Calculated properties

## interstitial C near the interface of nitrided SiO2 on the polar faces of 4H-SiC, 1.8 Å into the amorphous SiO2 from interface 1, the Si face, (0001), of 4H-SiC against nitrided SiO2, bonded to 1 C + 1 H at charge +2, bonded to 1 C + 2 Si at charge -2
r2SCAN results
remark: one site in one model; a metastable level in HSE06; the defect moves or rebonds away from this site; the same calculation in HSE06 missed its lab check
+1/0 trap level above the valence band edge of 4H-SiC: 0.05 eV

## initially bare α-Al2O3(0001), then modified (O replaced by 2 Cl: 5.1 per nm²), recoil ejection of AlCl from the surface, kick along the outward normal to the group fragment of 1 Al and 1 Cl as a whole with ligands that it shared with its neighbours, which has 2 Al-O, 2 Al-Cl and 1 Cl-Al bonds to the surface and whose Al lies 4.32 Å below the highest atom, 1.37 nm² cell at 0 K, one trajectory after a recoil of 9.972 eV, the departing fragment being the kicked atoms with any ligands that hung on them, less any that have broken away
r²SCAN molecular dynamics results
remark: may be off, as the trajectory didn't conserve energy well
height of the departing fragment above its starting position at 172.34 fs: 3.52 Å
height of the departing fragment above its starting position at 583.57 fs: 4.00 Å
height of the departing fragment above its starting position at 643.56 fs: 4.51 Å
height of the departing fragment above its starting position at 709.56 fs: 5.01 Å

## gaseous FeF2(CO)2, name: dicarbonyldifluoroiron
binary-encounter-Bethe (BEB) theory on G0W0 levels//ωB97X-D3(BJ) results
remark: not checked against measurements
total ionization cross section at an incident electron energy of 10 eV: 0.0275 Å²
total ionization cross section at an incident electron energy of 12 eV: 0.120 Å²
total ionization cross section at an incident electron energy of 15 eV: 0.679 Å²
total ionization cross section at an incident electron energy of 20 eV: 2.39 Å²
total ionization cross section at an incident electron energy of 30 eV: 5.88 Å²
total ionization cross section at an incident electron energy of 50 eV: 9.54 Å²

## the reaction Hf(NH2)Br2* → Hf(NH)Br2* + H* on Hf/N-terminated HfN(100)
rev-vdW-DF2 results
remark: the barrier may be too low, as DFT didn't follow the whole path
nitrogen-hydrogen distance in the activated complex (bond being broken): 1.33 Å
abs(ν_imag) at the TS, rigid slab: 1297 cm-1
transition-state net Bader charge of the adsorbate: -0.78 e
ΔZPE‡ (forward): -0.17 eV

## free-standing (111) slab of polar orthorhombic (Pca21) HfO2 with 10 cation layers, polar along c, each face carrying 4 H2O per 45 Å² cell, with 1 H⁺ fewer on the positive face and 1 more on the negative face
LDA on r²SCAN+rVV10 geometries results
remark: not checked against measurements
surface formation energy (mean of both faces, relative to the crystal and free H2O at 0 K): -0.74 J/m^2
formation energy relative to monoclinic P21/c bulk and gas-phase H2O at 0 K: -55.6 meV per cation
energy of the parent bulk crystal relative to the bulk monoclinic (P21/c) phase: 48.6 meV per cation
H2O adsorption energy per cell relative to the bare film (negative = favorable): -14.615 eV

## reaction Ru(acac)(CO)* → Ru(CO)* + acac* on Al/Ru-terminated RuAl(110), acac: acetylacetonate
RPBE//rev-vdW-DF2 results
remark: this method puts whole depositions too far uphill
energy of reaction with all species adsorbed separately: 0.40 eV

## aqueous-phase reaction of F⁻ with SiF3-SiH2SiH3 (Si cluster model) that breaks the Si-Si bond, explicit solvation by 3 further H2O, 1 mol dm⁻³ etchant, by an associative mechanism
r²SCAN-D4/SMD//B3LYP-D4 results
remark: this method missed its lab check; the change with temperature is unreliable
log10 of the pseudo-first-order Eyring rate constant per bond in s⁻¹ at 80 °C and 1 mol/L etchant: 3.4

## ordered Ga0.125Al0.875N (#8), Ag in an interstitial position, atomically ordered alloy, growth limit most favourable to defect formation, silver chemical potential of 0 eV measured from the element
r²SCAN with HSE06 band edges results
remark: a lower state may be missing; not checked against measurements
E_f(q = +1, E_F = E_VBM): 5.03 eV
E_f(q = -1, E_F = E_VBM): 13.86 eV
E_f(q = -2, E_F = E_VBM): 19.53 eV
E_f(q = -3, E_F = E_VBM): 25.12 eV
defect formation energy with E_F halfway between the VBM and CBM: 7.65 eV

## diniobium nitride (#162), interstitial O (O_i) diffusion
r²SCAN+rVV10 on rescaled r²SCAN geometries results
remark: not checked against measurements
activation energy for migration in the (001) plane neglecting zero-point energy: 1.77 eV
E_m in the (001) plane (incl. r2SCAN ZPE): 1.75 eV

## C (Fd-3m), Si on C's site, neutral
PBEsol (partly with r²SCAN force constants) + T-matrix results
remark: not checked against measurements
minimum resonant phonon-scattering frequency, sharp or broad, from the phase shifts δ(ω): 14 THz

## OSG network (SiCOH) of composition Si32C16O48H32 whose bridging units are 25% CH2, reaction Si-O + CH3OH → Si-OCH3 + H-O of one molecule with one Si-O bond, 3 typical bonds, averaged
rev-vdW-DF2 on r²SCAN+rVV10 geometries results
remark: barely checked against measurements; the glass is a bond-switching model; probably about 0.2 eV too low, to judge by coupled cluster on molecules; a higher saddle may lie on the way; at some sites a higher saddle may lie on the way
energy of the transition state with respect to the separated reactants (free molecule and glass): 1.68 eV
ΔE‡ relative to the molecule's lowest minimum beside the bond: 2.24 eV

## H interstitial in amorphous In-W-O (In:W = 5:1)
DD-PBE0 results
remark: a learned potential made the glass; the activation energy is too high, to judge by measurements on In-Ga-Zn oxides
standard deviation over samples of the long-range migration barrier from the deepest site, charge +1: 0.23 eV

## Al2O3/GaN(0001), Ga atom (bonded to 1 H at 1.77 Å, 3 N at 1.98 to 2.09 Å and 1 O at 2.04 Å; bonded to the added H; 0.7 Å into the GaN from the interface at the Ga face (0001) of GaN) at interstitial H (charge -1; 0.1 Å into the amorphous Al2O3 from the interface at the Ga face (0001) of GaN) in a stack
PBEsol ΔSCF on HSE06 geometries results
remark: atoms' shifts narrowly missed their lab check; one small model of the interface; the glass has partly ordered
Ga 2p core-level shift (CLS) from the mean binding energy inside the GaN in the absence of the defect: -0.42 eV
initial-state term of the Ga 2p XPS chemical shift, measured from the mean peak position within the GaN layer of the defect-free model: -0.58 eV
ΔE_B(Ga 2p), final-state component, referred to the average line inside the GaN in the defect-free structure: 0.16 eV

## aqueous-phase Si–O bond cleavage by H2O, aided by NH3, in the SiO_xN_y model cluster Si(NH2)2(OH)-OSiH3, explicit solvation by 3 further H2O, 1 mol dm⁻³ etchant, by an associative mechanism
ωB97M-V/SMD//B3LYP-D4 results
remark: this method missed its lab check
free energy of the pre-reaction complex with respect to the isolated reactants at 25 °C: 27.2 kJ mol⁻¹
G(TS1) − G(separated reactants) for Si–O bond formation with H transfer at 25 °C: 50.1 kJ mol⁻¹
relative Gibbs energy of intermediate 1 (adduct, 25 °C, separated reactants = 0): 16.2 kJ mol⁻¹
Gibbs energy ΔG of transition state 2 (transfer of hydrogen) relative to the infinitely separated reactants at 25 °C: 31.5 kJ mol⁻¹
G_rel of intermediate 2 (adduct, 25 °C, reference: reactants at infinite separation): -12.2 kJ mol⁻¹
Gibbs free energy change at 25 °C from the separated reactants to the third transition state (2 H transfers): 33.0 kJ mol⁻¹

## product complex of the gas-phase silylation Ni(CH2CHCH2)Cp + Si2Cl6 → Ni(SiCl3)Cp + SiCl3CH2CHCH2, total electron spin 0
ωB97X-D3(BJ) results
Si–C separation for the bond created by the reaction: 1.85 Å
silicon-carbon bond order from Mayer analysis for the bond that the reaction forms: 1.11

## HfO2/SiO2 bilayer on (001)-oriented Si0.75Ge0.25 epitaxially strained to the Si lattice, Si dangling bond (backed by two Ge and one O) with B in place of the Si (charge 0; 0.9 Å into the Si0.75Ge0.25 from the Si0.75Ge0.25/SiO2 interface at the channel's lower face; nearest its centre are B at 0.0 Å, O at 1.3 Å and Ge at 2.1 Å) in a stack
PBEsol on HSE06 geometries results
remark: atoms' shifts narrowly missed their lab check; one small model of the interface; the alloy is an ordered stand-in
change in Si 2p binding energy on introducing the defect (initial-state model, 2-atom average for the higher-valued of 2 kinds of site 3.8 Å from the defect centre): 0.02 eV
defect-induced initial-state ΔE_B(O 1s) for one atom at a distance of 3.9 Å from the defect center: 0.12 eV
defect-induced initial-state ΔE_B(Ge 2p) for one atom at a distance of 3.9 Å from the defect center: -0.05 eV
defect-induced initial-state ΔE_B(Si 2p) for one atom at a distance of 4.0 Å from the defect center: 0.08 eV
defect-induced initial-state ΔE_B(Si 2p) for one atom at a distance of 4.1 Å from the defect center: 0.07 eV
defect-induced initial-state ΔE_B(O 1s) for one atom at a distance of 4.4 Å from the defect center: 0.02 eV

## antimony-doped rutile GeO2 (P42/mnm), 6.25% Ge-site substitution, 2.2×10²¹ cm⁻³, periodic neutral impurities, r2SCAN lattice of the undoped host, spin-orbit coupling neglected
HSE06 on r²SCAN geometries results
remark: not checked against measurements
Fermi energy measured from the bottom of the conduction band in the dopant-free host with as many added electrons and a uniform neutralizing background: 1.657 eV

## reaction of the silicon oxynitride model cluster Si(NH2)(OH)2-OSiH3 with aqueous H2PO4⁻ to break the Si–O bond, explicit solvation by 3 further H2O, 1 mol dm⁻³ etchant, by an associative mechanism
LC-ωPBE-D3(BJ)/SMD//B3LYP-D4 results
remark: this method missed its lab check
free energy of the pre-reaction complex with respect to the isolated reactants at 25 °C: 10.3 kJ mol⁻¹
G(TS1) − G(separated reactants) for Si–O bond formation with H transfer at 25 °C: 25.0 kJ mol⁻¹
Gibbs free energy of the intermediate (adduct) relative to the separated reactants at 25 °C: -38.5 kJ mol⁻¹
Gibbs free energy of TS2 (Si–O bond cleavage with H transfer) relative to the separated reactants at 25 °C: 35.7 kJ mol⁻¹
Gibbs energy ΔG of the post-reactive complex relative to the reactants at infinite separation (25 °C): 23.6 kJ mol⁻¹

## monoclinic P21/c ZrO2 with 12.5% cation-site Ga doping and 3.12% of O sites vacant for charge compensation, epitaxial constraint: polar phase (001), biaxial strain +2%, orientation of lowest energy for this phase, 1 SQS, Zr28Ga4O62
r²SCAN+rVV10 results
mean bond distance of Ga to its bonded neighbours: 1.977 Å

## amorphous InGaZnO4, In atom (bonded to 6 O; 3.29 Å from the defect) at an O vacancy with one H 2.4 Å away (charge -1; as H on metal; the missing O was bonded to 3 In and 1 Ga; the metals nearest to the vacant site are Ga at 1.4 Å, In at 1.9 Å, In at 2.1 Å, In at 2.5 Å and Ga at 3.4 Å)
HSE06 on r²SCAN geometries results
remark: such values missed their lab check, which had only other elements; a learned potential made the glass; it may ionize in a larger cell; metals trap two of the electrons, and in HSE06 such forms are almost never as stable as charge +1
¹¹⁵In nuclear quadrupole coupling constant (C_Q): 247 MHz

## osmium (#194), N in an interstitial position, most favorable position, N 4-fold coordinated by Os, with respect to N in gaseous N2
r²SCAN+rVV10 on rescaled r²SCAN geometries results
remark: the same calculation in r2SCAN missed its lab check on heats of solution
solution energy without ZPE correction: 3.20 eV
heat of solution with the ZPE correction calculated in r2SCAN: 3.27 eV

## interstitial N in the coincidence interface between Ta-terminated WC-type TaN(0001) and Si-terminated CoSi2(111), one solute atom per 0.86 nm², with TaN strained -2.2% and -2.2% to fit a 7:12 surface-cell match at 10.9° rotation
PBEsol results
remark: the same calculation in r2SCAN missed its lab check; an idealized interface, with no sites tried inside the TaN; the conductor would break within itself first
solute-induced change in the work of separation per solute atom in the Rice-Wang model, solute on the CoSi2 side after fracture (negative = embrittling): 0.83 eV

## gas-phase reaction of tetracarbonyl(cyclopentadienyl)tantalum with HI to form TaI(CO)4 and cyclopentadiene
ωB97M-V//ωB97X-D3(BJ) results
remark: this method missed its lab check on transition metals' reaction enthalpies
heat of reaction ΔH at 298 K: 98.5 kJ mol⁻¹
Gibbs free energy of reaction at 100 °C and 1 bar: 90.3 kJ mol⁻¹
Gibbs free energy of reaction at 200 °C and 1 bar: 88.0 kJ mol⁻¹
Gibbs free energy of reaction at 300 °C and 1 bar: 85.9 kJ mol⁻¹
Gibbs free energy of reaction at 400 °C and 1 bar: 83.8 kJ mol⁻¹

## L1₂ Al3Sc Σ11 (113)[1-10] symmetric tilt grain boundary with Ru replacing Al, areal solute density 1.81 atoms/nm²
PBEsol + Landauer transport results
remark: the same calculation in r2SCAN missed its lab check on pure metals' clean boundaries; the solute hardly binds there; the solute's site lies off the boundary plane; the functionals differ widely on the added resistance; may not be converged
solute-induced increase in specific grain boundary resistance: 0.1 fΩ m²
RA product: 1.82 fΩ m²
mean reflection coefficient for electrons: 51.1 %
Landauer conductance per unit area: 0.2815 ×10¹⁵ S/m²